Calculated properties

[LAK on r2SCAN geometries] amorphous In-Ga-Zn oxide (In:Ga:Zn = 1:3:2), Ga atom (with a share of the trapped electrons; neighbours O at 1.86, 1.87 and 1.92 Å; nearest metal Zn at 2.62 Å; 1.54 Å from the defect) at an O vacancy (charge 0; the missing O was bonded to 2 Ga and 1 Zn; nearest metals Ga at 1.5 Å, Ga at 1.5 Å, Zn at 2.0 Å, Ga at 2.9 Å and Zn at 3.5 Å) (remark: such values missed their lab check; a learned potential made the glass; the sign means little, as η is near 1): C_Q(⁷¹Ga) = 12.8 MHz, EFG tensor asymmetry = 0.95
[LAK on r2SCAN geometries] amorphous oxide of In and Ga in the atomic ratio 2:1, O atom (bonded to 2 In and 2 Ga; 3.40 Å from the defect) at an O vacancy (charge 0; the missing O was bonded to 2 In and 1 Ga; nearest metals Ga at 1.6 Å, In at 2.0 Å, In at 2.6 Å, In at 3.1 Å and In at 3.4 Å) (remark: such values missed their lab check; a learned potential made the glass): ¹⁷O QCC (C_Q) = 2.26 MHz
[HSE06 band edges on the r2SCAN+rVV10 line-up] ferroelectric Pca2_1 Hf₀.₅Zr₀.₅O₂(001) film sandwiched between W(110) electrodes under short-circuit conditions, 8 cation planes thick, ordered alloy, bcc W strained to fit the film, single domain, polarization counted from cubic fluorite, with Sn in place of all the outermost cations at its top interface, polarized toward the top interface (remark: this method missed its lab check; an interface reacted): Φn (P pointing away from the interface) = 2.24 eV, electron barrier height for polarization directed toward the interface = 2.83 eV, hole barrier height for polarization directed away from the interface = 3.60 eV, depth of the valence-band maximum below the electrode Fermi level (P toward the interface) = 3.01 eV
[G0W0@ωB97X-D3(BJ)//ωB97X-D3(BJ)] gaseous Hf(EtCp), name: (ethylcyclopentadienyl)hafnium (remark: not checked against measurements): binding energy of occupied level 19, counted from the highest, with levels of like energy grouped = 27.2 eV
[DD-PBE0] F occupying the oxygen site in amorphous 3:1:2 In-Ga-Zn oxide, averaged across sites, EF at the CBM, relative to half the F₂ and half the O₂ energies (remark: a learned potential made the glass; not checked against measurements; some sites trap no further electrons): formation energy in charge state +1 = -0.76 eV
[DD-PBE0 on HSE06 geometries] 4H-SiC (P63mc), vanadium (V, which isn't a vacancy) on Si's site, 4H polytype, charge 0, spin 1/2, on the quasi-cubic site of Si, about Cs symmetry, nucleus: Si with 4 C at 1.87 to 1.90 Å, 3.07 Å from the atom with the most spin, mean of 2 alike (remark: the isotropic part lacks core polarization): Fermi-contact hyperfine coupling a for silicon-29 = -28.7 MHz, silicon-29 dipolar hyperfine coupling constant (A∥ − A_iso)/2 = -1.64 MHz
[transition-state theory on r2SCAN+rVV10] one adsorbed Pd atom on an Pt(100) substrate (remark: this method missed its lab check on barriers; the prefactor is assumed, and may be tenfold off): Γex per path for adatom exchange with a surface atom at 25 °C = 11 s⁻¹, Γex per path for adatom exchange with a surface atom at 100 °C = 2100 s⁻¹, Γex per path for adatom exchange with a surface atom at 250 °C = 840000 s⁻¹, Γex per path for adatom exchange with a surface atom at 400 °C = 2.4e+07 s⁻¹
[HSE06] monoclinic ZrO₂, Ir_Zr, charge +1, spin 1, about C1 symmetry, nucleus: O with 1 Ir at 2.05 Å and 3 Zr at 2.22 to 2.52 Å, 2.05 Å from the atom with the most spin (remark: the ground state is unsure): ¹⁷O principal hyperfine coupling constant (smallest in magnitude) = 1.65 MHz, intermediate-magnitude principal value of the ¹⁷O hyperfine tensor = 3.28 MHz, oxygen-17 hyperfine interaction tensor eigenvalue farthest from zero = -15.3 MHz, core-polarisation term of the isotropic ¹⁷O HFCC = 3.95 MHz
[r2SCAN] cubic ZnSe, In_Zn-Li_Zn complex, q = 0: average partial charge from Bader analysis of 2 zinc atoms 5.2 Å away from the defect center = 0.80 e, average partial charge from Bader analysis of 2 zinc atoms 5.3 Å away from the defect center = 0.80 e, net Bader charge of one zinc atom located 5.9 Å from the centre of the defect = 0.80 e, net Bader charge of one zinc atom located 6.1 Å from the centre of the defect = 0.80 e
[DD-r2SCAN] beta-Si3N4 (P63/m), Hf on Si's site next to Mg on Si's site, net spin 0 μB at charge 0 and 1 μB at charge -1 (remark: such values missed their lab check): vertical photoluminescence energy for electron capture at charge 0 = 2.04 eV, optical ionization energy (vertical) for hole detrapping from charge 0 = 4.91 eV
[r2SCAN-D4//ωB97X-D3(BJ)] gas-phase abstraction reaction of H atoms with Ta(CH₃O)₅ to give Ta(CH₃O)₄(HCHO) and H₂ (remark: the same calculation in ωB97M-V missed its lab check on transition metals' reaction enthalpies): heat of reaction ΔH at 298 K = -59.0 kJ mol⁻¹
[r2SCAN+rVV10] amorphous phase of In₂O₃, reaction In-O + HBr → In-Br + H-O of one molecule with one In-O bond, site: one bond selected for low TS energy, length: 2.24 Å, attacked In neighbours: 5 O, leaving O neighbours: 4 In, angles to the bond at O: 97°, 101°, 135° (remark: this method missed its lab check on reaction energies; a learned potential made the glass; other bonds change too; the search is unsure in glasses with a metal; the molecule falls apart with no barrier): Gibbs free energy of reaction at 25 °C with each gas at 1 bar = 1.29 eV, Gibbs free energy of reaction at 400 °C with each gas at 1 bar = 1.91 eV, Gibbs free energy of reaction at 900 °C with each gas at 1 bar = 2.71 eV
[HSE06] hafnium zirconium oxide (HfZrO₄) (Pc), C_O-Sc_Hf complex, polar orthorhombic phase, Hf and Zr in alternate (001) planes, charge +2, spin 1/2, on the O site with 1 Hf and 2 Zr at a mean 2.11 Å, about C1 symmetry, nucleus: Zr with 7 O at 2.09 to 2.26 Å, 3.21 Å from the atom with the most spin: site spin magnetisation (Voronoi-cell integration) = 0.009 electrons, s-projected spin magnetization within the atom's PAW sphere = 0.003 electrons, spin-up minus spin-down p occupation in the atom's PAW sphere = 0.001 electrons, Nd↑ − Nd↓ in the atom's PAW sphere = 0.006 electrons
[r2SCAN] ZrSiO₄ (I4₁/amd), interstitial F diffusion, path: the lowest for long-range travel along one line, charge +1 (remark: not checked against measurements): activation energy for migration = 1.70 eV
[ωB97M-V/SMD//B3LYP-D4] aqueous cleavage of the Sn-O bond of Sn(CH3)(OH)2-OSn(OH)2CH3 (a cluster model of a tin-oxo resist) by HF with H3O⁺, 3 additional explicit water molecules, 1 M preassociated etchant, incoming ligand binds to the metal first (remark: this method missed its lab check; the vibrations don't confirm a saddle; includes the metal's uptake of water; the metal may hold too few waters; forms with a further bridge, which can be much lower, were left out): ΔG_TS1 referenced to the separate reactants (Sn–F bond making and H transfer, T = 25 °C) = -52.1 kJ mol⁻¹
[rev-vdW-DF2] reaction AlH3(N(CH3)3)* → AlH2(N(CH3)3)* + H* on Ru(0001) precovered with 1.3 hfac per nm², 1.59 nm² cell, hfac: hexafluoroacetylacetonate (remark: this method missed its lab check on clean surfaces' barriers; the clean surface's value is doubtful; the clean surface's cell may differ in width): transition-state destabilization relative to the clean surface, both energies referenced to the gas (positive = less stable) = -0.47 eV
[r2SCAN] titanium substituting for gallium near the interface of amorphous Al₂O₃ on amorphous InGa₃Zn₂O₈, 0.4 Å from interface 1 in a-InGa₃Zn₂O₈, coordinated by 4 O (remark: one site in one model; shallow levels aren't counted): only stable charge state within the gap of amorphous InGa₃Zn₂O₈ = 1 e
[PBEsol + non-self-consistent spin-orbit coupling on rescaled r2SCAN geometries] IrSi (Pnma), free-standing 1.05 nm diameter [010] nanowire, 20 atoms per repeat, as Ir10Si10, 300 K, current along the wire (remark: not checked against measurements; functionals differ widely on its moments; its moments gain little, and may vanish with more k-points): ballistic conductance = 4.86 G₀, area-specific ballistic conductance G_bal/A = 0.435 ×10¹⁵ S/m², (G_bal/A)/(G_bal/A)_bulk = 0.640, bulk-normalized conductivity (CRTA, same τ as bulk) = 0.271
[RPBE//rev-vdW-DF2] the reaction CF3CHO* → CF3CO* + H* on Ir(111) precovered with 3.9 N per nm², 1.03 nm² cell: reverse activation barrier from the separately adsorbed products = 0.72 eV
[RPBE//r2SCAN+rVV10] AlN(101̄0) surface passivated with one fluorine atom on every top-layer aluminum and one hydrogen atom on every top-layer nitrogen, etch step *Al + *NH2 + HCl(g) → *Al-Cl + NH3(g) (HCl turning NH2 into NH3; once the site has reacted with 1 HCl), simulation cell of 0.93 nm² (remark: not checked against measurements; includes the relief of any strain from the step before): energy of reaction for infinitely separated reactants and products = -0.65 eV, reaction energy before product desorption (relative to isolated reactants) = 0.10 eV
[HSE06 ΔSCF on r2SCAN geometries] amorphous InGaZnO_x (In/Ga/Zn molar ratio 1/4/1), Ga atom (neighbours O at 1.81, 1.83 and 1.91 Å; H at 1.58 Å; nearest metal Ga at 3.02 Å; 1.58 Å from the defect) at an O vacancy holding one H (charge -1; as H on metal; the missing O was bonded to 1 In, 2 Ga and 1 Zn; nearest metals Ga at 1.7 Å, Zn at 2.1 Å, In at 2.3 Å, Ga at 2.6 Å and Ga at 3.4 Å) (remark: not checked against measurements; a learned potential made the glass; metals trap two of the electrons, and in HSE06 such forms are almost never as stable as charge +1; includes a lasting rearrangement of the glass; without the cell's charged background, about 0.2 eV higher per unit of positive charge): Ga 2p core-level shift (CLS) from the mean Ga binding energy in the pristine film = 0.02 eV
[HSE06] near-interfacial V_Si center in an Al₂O₃-on-Si(001) stack, 8.6 Å into the Si from interface 1 (upper Si(001) face against Al₂O₃), 4 Si-bonded site, EF at VBM(Si), Si reservoir (remark: one site in one model; the defect moves or rebonds away from this site; not checked against measurements): defect formation energy in charge state -1 = 4.73 eV
[r2SCAN] copper iodide (CuI) (F4̄3m), under [100] uniaxial tensile stress (remark: past the first instability in r2SCAN): σ_true at 30% tensile strain = 9.84 GPa, σ_true at 32.5% tensile strain = 10.6 GPa, σ_true at 35% tensile strain = 11.2 GPa, σ_true at 37.5% tensile strain = 11.9 GPa, σ_true at 40% tensile strain = 12.4 GPa, σ_true at 42.5% tensile strain = 12.9 GPa
[HSE06+D3(BJ)//r2SCAN+rVV10] lone Sn atom adsorbed on H-covered Si(100)-2×1 (two H per dimer, one on each Si atom) (remark: the same calculation in r2SCAN+rVV10 missed its lab check on metal adatoms): adsorption energy referenced to the isolated gas-phase atom (negative if bound) = -2.341 eV